Computed values

Within r2SCAN+rVV10, AlN (wurtzite), Gd content 16.7% of cation sites ((0001) film, +3% biaxial strain, one Al40Gd8N48 SQS) is found to have a mean Bader charge on Al atoms of 2.48 e, a mean Bader charge on Gd atoms of 1.89 e and a mean Bader charge on N atoms of -2.38 e.
gaseous CFClBr2 (name: dibromochlorofluoromethane) was studied in binary-encounter-Bethe (BEB) theory on Hartree-Fock orbitals with an ωB97M-V threshold (remark: not checked against measurements), where its maximum total electron ionization cross section σ_max equals 12.6 Å² and its electron energy at which the ionization cross section peaks equals 74 eV.
Within LDA, Ge:Hf0.5Zr0.5O2, monoclinic P21/c, with Ge on 3.12% of cation sites and uncompensated V_O on 3.12% of O sites (cell and ions relaxed to zero stress, single Zr16Hf15GeO62 SQS cell) (remark: not checked against measurements) is found to have an energy above the polar orthorhombic phase (Pca2_1) of -43.5 meV per formula unit.
Within transition-state theory on CCSD(T)//PBE0-D3(BJ) with Lindemann falloff, the gas-phase reaction AlH(CH3)F → Al(CH3) + HF (remark: the same calculation in ωB97M-V missed its lab check on main-group rates) is found to have a log₁₀ of the unimolecular rate constant k_uni (s⁻¹) at 300 °C in 100 Pa of N2 of -17.4.
Within transition-state theory on rev-vdW-DF2//r2SCAN+rVV10, bis(cyclopentadienyl)ruthenium adsorbed on OH- and NH-terminated β-Si3N4(0001) (6.0 OH/nm², 6.0 NH/nm²) (1.50 nm² supercell, gas pressure 10 Pa) (remark: not checked against measurements; the slab has a lower form) is found to have a log10 θ_mol,eq (fractional, non-reactive) at 250 °C of -8.5.
The reaction O-H* + Hf(NMe2)4 → O-Hf(NMe2)3* + HNMe2 (Hf(NMe2)4 = tetrakis(dimethylamido)hafnium) at a full inhibitor layer of ethanol (bound by EtOH + OH* → C2H5O* + H2O; 4.1 per nm²), less one molecule per cell, on OH-terminated amorphous TiO2 (4.1 OH nm⁻²) (1.46 nm² supercell, gas pressure 10 Pa) was studied in transition-state theory on r2SCAN+rVV10 (remark: not checked against measurements; one patch of a glass that a learned potential made; with estimated vibrations), where its log10 of the site-normalised net rate (s⁻¹) at 150 °C, parallel reactions not considered equals -1.7, its log10 of the site-normalised net rate (s⁻¹) at 250 °C, parallel reactions not considered equals -1.3 and its log10 of the site-normalised net rate (s⁻¹) at 350 °C, parallel reactions not considered equals -2.0.
Cu at the Ga position in zinc-blende GaAs (most stable geometry for each charge state) was studied in DD-r2SCAN, where its relaxation volume ΔV_rel of the 0 charge state equals -5.0 Å3, its strain derivative of the formation energy in charge state 0 under tensile biaxial strain in the (001) plane equals 27 meV/%, its rate of change of the formation energy with uniaxial-stress tensile strain along [110], q = 0, lowest value over orientations equals 2 meV/% and its strain derivative of the defect formation energy for uniaxial stress along [110] (tensile strain positive), charge state 0, maximum over defect orientations equals 24 meV/%.
Within r2SCAN+rVV10, ZrO2 in space group Pca2₁ (No. 29) ((111) orientation, +1% biaxial strain, uniform P reversal, SA pathway (O across the cation planes) via Pbcm) (remark: not checked against measurements) is found to have a switching barrier Eb of 141.1 meV per formula unit, a c-axis spontaneous polarization, half the polarization change on switching of 68.1 μC cm⁻² and a Ps along the film normal of 39.3 μC cm⁻².
the bcc W(110) / CsCl-type RhAl(110) junction (listed from the bottom up, matched at 11:6 surface cells, strained by up to 0.9%, each crystal's close-packed rows turned from the last one's by 9°) was studied in PBEsol (remark: the same calculation in r2SCAN missed its lab check; an idealized interface), where its Wad (RhAl on W) equals 4.05 J m⁻².
the reaction cyclo[CCCHCHCHCH]* + O* → cyclo[CCCCHCHCH]* + OH* on Ir(111) was studied in rev-vdW-DF2, where its C-H separation at the saddle point for the dissociating bond equals 1.42 Å, its H–O distance in the transition state, forming bond equals 1.27 Å, its imaginary frequency of the transition state (magnitude, rigid slab) equals 1534 1/cm, its q_Bader(ads) at the TS equals -0.95 e and its ΔE_ZPE‡ for the forward reaction equals -0.17 eV.
Within transition-state theory on ωB97M-V//r2SCAN+rVV10, the reaction C3H9OSi* + H* → C3H10OSi at a full inhibitor layer of (diethylamino)trimethylsilane (bound by SiMe3(NEt2) + H* → SiC3H9* + C4H11N; 2.5 per nm²) on OH-terminated amorphous HfO2 (6.7 OH nm⁻²) (A = 1.19 nm² per cell) (remark: r2SCAN+rVV10 missed its lab check on layers' densities and losses; one patch of a glass that a learned potential made) is found to have a kB T² d ln k_fwd/dT at 250 °C of 1.22 eV, a base-10 logarithm of the forward rate constant in s⁻¹ at 250 °C of 1.9, a decadic logarithm of the reverse reaction rate constant, k in s⁻¹, at 250 °C of 11.3, an Arrhenius-form activation energy for release of the gaseous product from the surface at 250 °C of 0.85 eV and a common logarithm of k_des in s⁻¹ for the volatile product at 250 °C of 9.8.
the gas-phase silylation reaction Ta(N(CH3)2)5 + SiH4 → Ta(N(CH3)2)4(SiH3) + HN(CH3)2 was studied in transition-state theory with Eckart tunneling on PBE0-D3(BJ)//ωB97X-D3(BJ) (remark: not checked against measurements), where its log₁₀ of the rate coefficient in cm³ molecule⁻¹ s⁻¹ at 100 °C in the high-pressure limit equals -28.5, its log₁₀ of the rate coefficient in cm³ molecule⁻¹ s⁻¹ at 200 °C in the high-pressure limit equals -25.5, its log₁₀ of the rate coefficient in cm³ molecule⁻¹ s⁻¹ at 300 °C in the high-pressure limit equals -23.4 and its log₁₀ of the rate coefficient in cm³ molecule⁻¹ s⁻¹ at 400 °C in the high-pressure limit equals -21.9.
A Nb atom (in C16H41N4Nb; bonded to 4 N, and to O of the surface) of reacted Nb(NtBu)(NEt2)3 (turned into C16H41N4Nb (with H2 from the slab, on O)) on α-cristobalite SiO2(101) with 4.9 single silanols per nm² (coverage 0.61 per nm²) was studied in PBEsol ΔSCF on r2SCAN+rVV10 geometries (remark: not checked against measurements; other products may be lower; less sure for a transition metal in a compound), where its core-level Nb 3d5/2 binding-energy shift (relative to Nb bonded to 4 N in gaseous Nb(NtBu)(NEt2)3) equals 1.59 eV.
Within ωB97M-V//ωB97X-D3(BJ), the gas-phase dissociation Ru(allyl)Br(CO)3⁻ (rearranged) → Ru(allyl)(CO)3 + Br⁻ (remark: not checked against measurements) is found to have a reaction energy for dissociation at 0 K of 0.80 eV.
An O atom (bonded to 1 In, 1 Ga and 2 Zn; 3.39 Å from the defect) at an O vacancy holding one H (charge +1; as H on metal; the missing O was bonded to 2 Ga and 1 Zn; nearest metals Ga at 1.9 Å, Zn at 1.9 Å, Ga at 2.4 Å, Ga at 3.7 Å and Zn at 3.9 Å) in a-In–Ga–Zn–O with cation ratio In:Ga:Zn = 1:3:2 was studied in HSE06 on r2SCAN geometries (remark: such values missed their lab check; a learned potential made the glass), where its ¹⁷O quadrupolar coupling constant C_Q equals -1.75 MHz.
The reaction Si-H* + Hf(MeCp)2Me(OMe) → Si-Hf(MeCp)2(OMe)* + CH4 (ligand exchange on a hydrogen-ended surface) on H-covered Si(100)-(2×1) at 1 ML (one H per dimer atom) (A = 1.18 nm² per surface cell) was studied in RPBE//r2SCAN+rVV10 (remark: not checked against measurements; includes a rearrangement after desorption), where its product desorption energy equals -0.99 eV.